Simulation summary

Sc2Te (P63/mmc) was studied in GGA-PBEsol, where its energy of formation equals -0.65 eV/atom. Within BEEF-vdW, Ti2SSeTe2 (Pm) is found to have an energy of formation of -0.97 eV/atom. Within GGA-PBEsol, Be2Zn2SeTe3 (Cm) is found to have an energy of formation of -0.44 eV/atom. Within RPA@r²SCAN, Ti2InZn (P4/mmm) is found to have an energy of formation of -0.20 eV/atom. Heusler Co2FeSn (Fm-3m, No. 225) was studied in rMS-RPBEl, where its energy of formation equals -0.15 eV/atom. Within GGA-PBEsol, triclinic Fr2Ag3Au3S4 (P-1, No. 2) is found to have an energy of formation of -0.43 eV/atom. tetragonal CaAl2Te4 (I422, No. 97) was studied in GGA-PBEsol, where its energy of formation equals -0.74 eV/atom. Within r²SCAN, In2Si2O7 (C2/m) is found to have an energy of formation of -2.51 eV/atom. Within GGA-PBEsol, Ag5BrI4 (I4/mmm) is found to have an energy of formation of -0.32 eV/atom. Within HSE06, tetragonal Sc2RuNi (P4/mmm, No. 123) is found to have an energy of formation of -0.71 eV/atom. Within r²SCAN, trigonal MgZn2Sb2 (P-3m1, No. 164) is found to have an energy of formation of -0.19 eV/atom. Within r²SCAN, MgIr2In (Fm-3m) is found to have an energy of formation of -0.32 eV/atom. Within rev-vdW-DF2, β-Y2Si2O7 is found to have an energy of formation of -3.44 eV/atom. Within GGA-PBEsol, NaBaSF (P4/nmm) is found to have an energy of formation of -2.38 eV/atom. trigonal Sr2CaTe3 (P-3m1, No. 164) was studied in WC, where its energy of formation equals -1.80 eV/atom. Within r²SCAN+D3(BJ), BSe (R-3m) is found to have an energy of formation of -0.22 eV/atom. Within PET-OMat-S (machine-learned potential), monoclinic Ca2Os2Ge2C (C2/m, No. 12) is found to have an energy of formation of -0.41 eV/atom. Within r²SCAN-L, ZrTiTa2Nb4Ge4 (I4mm) is found to have an energy of formation of -0.42 eV/atom. cubic RhBiSe (P213, No. 198) was studied in HSE06, where its energy of formation equals -0.60 eV/atom. InGa5Sb6 (P31m) was studied in SCAN+rVV10, where its energy of formation equals -0.12 eV/atom. Rb2MnCl5Br (I4mm) was studied in GGA-PBEsol, where its energy of formation equals -1.47 eV/atom. Within r²SCAN, BaAg2SiSeS3 (Cm) is found to have an energy of formation of -1.05 eV/atom. Within PBEsol+D3(BJ), trigonal Rb3BrI2 (P-3m1, No. 164) is found to have an energy of formation of -1.89 eV/atom. Within GGA-PBEsol, orthorhombic Hf2TiV3In2C2 (Fmmm, No. 69) is found to have an energy of formation of -0.37 eV/atom.